Simulation summary

tetragonal BeTlAlSe4 [I-4]; r2SCAN; directional harmonic mean hole mass ⟨1/mh*⟩⁻¹ 0.353 mₑ
trigonal ZrSi2C3 [P3m1]; PBEsol (remark: doubtful); directional harmonic mean hole mass ⟨1/mh*⟩⁻¹ 0.845 mₑ
orthorhombic KBa2AsO5 [Immm]; PBEsol (remark: doubtful); directional harmonic mean hole mass ⟨1/mh*⟩⁻¹ 2.221 mₑ
NaHClBr [Cm]; r2SCAN; directional harmonic mean hole mass ⟨1/mh*⟩⁻¹ 1.894 mₑ
monoclinic KRbTl2O2 [Cm]; EV93; directional harmonic mean hole mass ⟨1/mh*⟩⁻¹ 1.813 mₑ
monoclinic LaY2F3At6 [Cm]; r2SCAN+D3(BJ); directional harmonic mean hole mass ⟨1/mh*⟩⁻¹ 0.500 mₑ; ω_max(Γ) of the simulation cell 272.8 cm⁻¹; mixing energy relative to LaFAt2 and YFAt2 in the R3m structure 5.059 meV per atom
tetragonal Ag2HgZrTe4 [I-42m]; N12 (remark: doubtful: the gap is so narrow that the bands may be inverted); directional harmonic mean hole mass ⟨1/mh*⟩⁻¹ 0.712 mₑ
tetragonal SrAg2S2 [I4/mmm]; MS1; directional harmonic mean hole mass ⟨1/mh*⟩⁻¹ 0.636 mₑ
KBrCl2 [P63/mmc]; PBEsol (remark: doubtful); directional harmonic mean hole mass ⟨1/mh*⟩⁻¹ 2.326 mₑ
monoclinic BaPbZnO2Br2 [Cm]; r2SCAN+rVV10; directional harmonic mean hole mass ⟨1/mh*⟩⁻¹ 1.559 mₑ
monoclinic Ba2Bi2O2TeS2 [C2/m]; HSE12s (remark: doubtful); directional harmonic mean hole mass ⟨1/mh*⟩⁻¹ 0.552 mₑ
cubic MgTiRhIn [F-43m]; r2SCAN; directional harmonic mean hole mass ⟨1/mh*⟩⁻¹ 0.878 mₑ